Computed values

compound & case & functional & remark & result \\
\hline
3R-stacked bilayer MoS$_2$ (AbA BcB) & strain: +2% biaxial, stacking order: bottom → top, anions: uppercase & optB86b-vdW & not checked against measurements & VBM relative to the vacuum level above -5.586 eV; CB edge position vs. top vacuum level -4.737 eV \\
adsorbed layer of Si atoms on Ni(111) & surface cell area 0.85 nm² & rev-vdW-DF2 & - & Φ(θ = 14.2 nm⁻²) 4.82 eV; mean net charge per adsorbate from Bader analysis, coverage 14.2 per nm² 0.19 e; Φ(θ = 18.9 nm⁻²) 4.51 eV; mean net charge per adsorbate from Bader analysis, coverage 18.9 per nm² 0.16 e \\
surface reaction ScI* → Sc* + I* on the Al/Sc-terminated Al$_3$Sc(111) surface & - & harmonic transition-state theory on RPBE//rev-vdW-DF2 & no saddle was found on the path & log10 of the forward rate coefficient in s⁻¹ at 200 °C 3.1; log10 of the forward rate coefficient in s⁻¹ at 300 °C 4.9; log10 of the forward rate coefficient in s⁻¹ at 400 °C 6.2; log10 of the reverse rate coefficient in s⁻¹ per surface site at 300 °C, for unit coverages of the reacting species 12.9 \\
otherwise clean Ge(001)-(2×1) surface & reaction SiH2* → Si* + H2(g) (elimination from an adsorbed fragment; the group's H leaves with one of its own H atoms) bridging the two atoms of one dimer (Ge and Ge), 2.56 nm² surface cell & r2SCAN+rVV10 & not checked against measurements; a higher saddle may lie on the way; the saddle covers only part of the step & activation energy E$_a$ 1.73 eV; reverse activation energy from the adsorbed products 0.37 eV \\
amorphous HfO$_2$ with 6.7 OH per 100 Å² of surface & reaction C5H13O2Si* + H* → C3H8 + C2H6O2Si* at a full inhibitor layer of trimethoxy(propyl)silane (bound by Si(nPr)(OMe)3 + H* → SiC5H13O2* + CH4O; 2.5 per nm²), 1.19 nm² supercell & HSE06-D3(BJ)//r2SCAN+rVV10 & r2SCAN+rVV10 missed its lab check on layers' densities and losses; one patch of a glass that a learned potential made & reaction barrier 2.34 eV; heat of reaction at the DFT energy level (ΔE), to adsorbed products -0.18 eV; reaction energy to the separated products 0.23 eV; product desorption energy 0.41 eV \\
electron-induced heterolysis AlH$_2$(CF$_3$) → AlH$_2$⁺ + CF$_3$⁻ in the gas phase & - & ωB97M-V//ωB97X-D3(BJ) & not checked against measurements & 0 K thermochemical threshold energy 8.65 eV \\
the gas-phase ion-pair formation e⁻ + ZnMe(dmae) → ZnMe⁻ + dmae⁺ (rearranged) + e⁻ & dmae: 2-dimethylaminoethoxo & PBE0-D3(BJ)//ωB97X-D3(BJ) & not checked against measurements & 0 K thermochemical threshold energy 8.23 eV \\
O-vacancy defect near the interface of an amorphous HfO$_2$ film on amorphous In$_3$GaZn$_2$O$_8$ & a-In$_3$GaZn$_2$O$_8$ side of interface 1, d = 0.5 Å & DFT-r2SCAN & one site in one model; a metastable level in HSE06; the glass itself may hold the carrier; the same calculation in HSE06 missed its lab check & defect level (+1/0) above E$_V$ of a-In$_3$GaZn$_2$O$_8$ 0.31 eV \\
gas-phase dissociative ionization e⁻ + CuCp(py) → CuCp⁺ + pyridine + 2 e⁻ & py: pyridine & B2GP-PLYP-D3(BJ)//ωB97X-D3(BJ) & not checked against measurements & 0 K thermochemical threshold energy 9.32 eV \\
tantalum-doped 2H-MoSe$_2$ (P63/mmc) at a doping concentration of 2.0×10²¹ cm⁻³ (12.5% of Mo sites) & ordered uncharged dopants in a bulk layered crystal, r2SCAN+rVV10-optimized lattice of the undoped material, spin-orbit effects ignored & LAK on r2SCAN+rVV10 geometries & not checked against measurements; the sampled k-points may miss some valleys & E$_V$ − E$_F$ (undoped host with the same number of holes in jellium) 0.471 eV \\
Ti(NH)/TiN(100) with mixed N/Ti termination & - & rev-vdW-DF2 & - & shortest interfacial Ti–N bond, adsorbate Ti to surface N 1.91 Å; shortest Ti_ads–Ti_surf distance 2.81 Å; shortest interfacial N–Ti bond, adsorbate N to surface Ti 2.07 Å; intra-adsorbate Ti–N bond length 1.80 Å; intra-adsorbate N–H bond length 1.02 Å \\
Li on W's site in amorphous WN & mean over sites & DFT-r2SCAN & not checked against measurements; a learned potential made the glass & E$_{sub}$ with μ_Li and μ_W set to the bulk elements -0.98 eV \\